First-principles data

Compound; Theory; Result
Ga in a void of the film (site 1, with 3 Ti, 3 Ge and 2 Si as neighbours) at a contact of amorphous Ti0.50(Si,Ge)0.50 on Si0.5Ge0.5, sample 16; PET-MAD (a learned potential, unrelaxed); segregation energy with respect to a bulk site 0.873 eV
a-Ti0.33Si0.67/Si contact sample #4 with Si-site B in the film (site #14, neighbors 6 × Ti, 2 × Si); PET-MAD (a learned potential, unrelaxed); segregation energy with respect to a bulk site -0.102 eV
substitutional P on Si site 1 of plane 3, with 4 Si nearest neighbors, in sample 3 of an amorphous Ti0.33Si0.67 contact to Si; HSE06 + spin-orbit coupling; "segregation energy with respect to a bulk site -0.643 eV; change in electron barrier height (ΔΦB,n) -0.791 eV"
sample 18 of the Si/amorphous Ti0.50Si0.50 junction with Se in place of Si at site 2 of the film (neighbour shell of 4 Si); r2SCAN (our DFT code, unrelaxed); "segregation energy with respect to a bulk site -0.932 eV; change in electron barrier height (ΔΦB,n) -0.723 eV"
Sn for Si in the film (site 1, with 6 Ti and 2 Si as neighbours) at a contact of amorphous Ti0.50Si0.50 on Si, sample 11; HSE06 + spin-orbit coupling; "segregation energy with respect to a bulk site 0.478 eV; change in electron barrier height (ΔΦB,n) -0.00271 eV"
amorphous Ti0.50Si0.50 contact on Si (wide sample 3) with As in place of the Si atom at site 6 in the film (adjacent to 7 Ti and 2 Si); HSE06 + spin-orbit coupling; "segregation energy with respect to a bulk site -0.591 eV; change in electron barrier height (ΔΦB,n) 0.00285 eV"
S for Ge in the film (site 1, with 3 Ti, 1 Ge and 3 Si as neighbours) at a contact of amorphous Ti0.50(Si,Ge)0.50 on Si0.5Ge0.5, sample 21; r2SCAN (VASP, relaxed); "segregation energy with respect to a bulk site -2.45 eV; change in electron barrier height (ΔΦB,n) 0.106 eV; dopant-induced volume change 8.04 Å3"
Sb impurity occupying Si site 1 in layer 4 of an amorphous Ti0.50(Si,Ge)0.50 contact to Si0.5Ge0.5 (1 Ge and 3 Si neighbors, wide sample 6); r2SCAN (VASP, relaxed); "segregation energy with respect to a bulk site -0.616 eV; change in electron barrier height (ΔΦB,n) -0.410 eV; dopant-induced volume change 10.9 Å3"
a-Ti0.62Si0.38/Si contact sample #2 with Si-site Sb in the film (site #8, neighbors 8 × Ti, 1 × Si); r2SCAN (VASP, relaxed, spin orbit: False); "segregation energy with respect to a bulk site -0.214 eV; change in electron barrier height (ΔΦB,n) 0.0343 eV; dopant-induced volume change 3.98 Å3"
wide sample 3 of the a-Ti0.50(Si,Ge)0.50/Si0.5Ge0.5 interface with the Ge atom at film site 17 replaced by As (coordination shell of 5 Ti, 1 Ge and 3 Si); HSE06 + spin-orbit coupling (our DFT code); "segregation energy with respect to a bulk site -1.33 eV; change in electron barrier height (ΔΦB,n) -0.0282 eV"
In for Si in plane 2 (site 1, with 4 Si as neighbours) at a contact of amorphous Ti0.50Si0.50 on Si, sample 10; r2SCAN (VASP, relaxed, force limit: 0.01, spin orbit: False); "segregation energy with respect to a bulk site -0.651 eV; change in electron barrier height (ΔΦB,n) 0.242 eV; dopant-induced volume change 6.61 Å3"
P for Si in plane 1 (site 2, with 2 Ti, 2 Ge and 2 Si as neighbours) at a contact of amorphous Ti0.33(Si,Ge)0.67 on Si0.5Ge0.5, sample 4; r2SCAN (VASP, relaxed); "segregation energy with respect to a bulk site -0.881 eV; change in electron barrier height (ΔΦB,n) -0.119 eV; dopant-induced volume change 0.507 Å3"
C in a void on the film side of the a-Ti0.50Si0.50/Si interface (sample 2, site 3, coordinated by 1 Ti and 4 Si); PET-MAD (a learned potential, unrelaxed); segregation energy with respect to a bulk site -0.0929 eV
sample 26 of silicon contacted by amorphous Ti0.50Si0.50 with the Si atom at site 2 of plane 2 (adjacent to 1 Ti and 4 Si) replaced by S; PET-MAD (a learned potential, unrelaxed); segregation energy with respect to a bulk site -0.577 eV
Se substituting for Si in the amorphous Ti0.50(Si,Ge)0.50 film of a contact to Si0.5Ge0.5 (sample 4, site 1, 4 Ti and 3 Si neighbors); HSE06 + spin-orbit coupling; "segregation energy with respect to a bulk site -2.22 eV; change in electron barrier height (ΔΦB,n) 0.0797 eV"